formula; space group; functional; remark; result
VTl3F6; R-3m, No. 166; r2SCAN+U; the magnetic order is undecided; "highest magnetic moment on any atom 1.54 μB; magnetisation μ0M 0.12 T; energetic preference for ferromagnetism over the lowest-lying alternative ordering 0.0 meV per magnetic atom"
HfLaF7; P2_1/m, No. 11; HSE; -; calculated minimum direct band gap 9.30 eV
Fe2CsP2; I4/mmm, No. 139; r²SCAN; -; formation energy -0.49 eV per atom
Al9Ce2C8; R3m, No. 160; r²SCAN; -; "highest magnetic moment on any atom 0.67 μB; magnetisation μ0M 0.05 T; Fermi-level spin polarization magnitude 48 %; energetic preference for ferromagnetism over the lowest-lying alternative ordering -10 meV per magnetic atom"